Simulation summary

When SrLa2TiO6 in R32 is calculated with LAK, the effective mass of electrons is 1.15 m₀. We ran optB88-vdW on W3MoSSe7 in P3m1 (biaxial ε∥ = +1%, (0001) plane) and found that its effective mass of electrons is 0.48 m₀. When MgCd2Se3 in P2_1 (uniaxial [010] strain of -1%) is calculated with mBJ, the effective mass of electrons is 0.22 m₀. We ran DFT-r2SCAN on PbHfO3 in Amm2 (biaxial ε∥ = +1.2%, (100) plane) and found that its effective mass of electrons is 0.35 m₀. When Pb2ZrSnO6 in R3m (biaxial ε∥ = +1.6%, (0001) plane) is calculated with DFT (LDA), the effective mass of electrons is 0.35 m₀. We ran DFT (LDA) on ordered Zr0.5Ti0.5O2 in I4_1/amd (+1.5% biaxial strain in (100), no Poisson relaxation) and found that its effective mass of electrons is 1.23 m₀. We ran DFT-PBEsol on ordered Sn0.5Si0.5O2 in P2_1 (+3% biaxial strain in (001), no Poisson relaxation) and found that its effective mass of electrons is 0.61 m₀. When Ge4SSeTe2 in Pm is calculated with rev-vdW-DF2 (remark: doubtful: the gap is so narrow that the bands may be inverted), the effective mass of electrons is 0.32 m₀. When Rb3ScCl6 in Fm-3m is calculated with DFT-PBEsol (remark: doubtful), the effective mass of electrons is 2.20 m₀. We ran DFT-PBE on KLaInTaO6 in P4mm (remark: doubtful) and found that its effective mass of electrons is 0.45 m₀. We ran PBE+D3(BJ) on BiNbC2 in P63mc (at 1 GPa) (remark: doubtful: the gap is so narrow that the bands may be inverted) and found that its effective mass of electrons is 0.46 m₀. We ran GLLB-SC on Ag2LiCl2Br in P3m1 (biaxial ε∥ = -1.5%, (0001) plane) and found that its effective mass of electrons is 0.33 m₀.